Computed values

La4AlSn3 (Pmm2), neutral La-site vacancy (next to 1 Al and 6 Sn), 32-atom supercell, referenced to the pure elements by LDA (remark: doubtful: it includes the strain energy of another functional's geometry) -> E_form 3.0 eV
Ni2AgZnF8 (Cmmm), neutral Ag-on-Ni antisite defect, 24 atoms per supercell by GGA-PBEsol (remark: not the ground state) -> mean density of states in a window of roughly ±0.4 eV centred on EF 0.579 states/eV per atom, spin polarisation of the electronic states near the Fermi level -17.52 %, total magnetic moment per cell 5.163 μ_B, maximum local spin moment 1.713 μ_B